First-principles data

* Be2SbN3 (space group Cmc2_1): DFT-r2SCAN lattice constant a 9.116 Å, lattice constant b 5.200 Å, lattice constant c 4.916 Å, density 5.182 g/cm³, mean distance to the nearest neighbour 1.799 Å, mean distance from Sb to its 4 nearest neighbours 2.001 Å
* BaN3Cl (space group P2_1/m), (010) face, t_film = 6.7 Å: DFT-PBEsol surface energy 0.4 J/m²
* LiSnAs (space group R-3m): DFT-HSE06 computed gap between filled and empty levels 0.000 eV
* yttrium hexaboride (space group Pm-3m): DFT-r2SCAN density of states within about 0.4 eV of the Fermi level 0.121 states/eV per atom
* ordered Sr0.5Ca1.5AuZn3 (space group Pm): DFT-PBEsol (remark: doubtful: the cells may differ in a second way, such as a distortion that only some of them made, so their differences needn't come from the stated change) energy of mixing from Ca2AuZn3 and Sr2AuZn3 in the Cm structure 3.676 meV/atom
* Ca3La4 (space group I4/mmm), (101) face, t_film = 11.1 Å: BLYP surface energy 0.6 J/m²
* RhCo5Pt2 (space group I4/mmm), neutral antisite Rh on the Co sublattice (next to 6 Co, 4 Pt and 2 Rh), 32-site supercell: r²SCAN+rVV10 density of states within about 0.4 eV of the Fermi level 0.879 states/eV per atom, spin polarisation near the Fermi level -64.06 %, net spin moment of the cell 46.88 μB, largest spin moment on one atom 2.183 μB
* SrMoN3 (space group P1), Ge-on-N substitution (site 4 of 6), 1/18 substitution: DFT-r2SCAN substitution energy 4.6 eV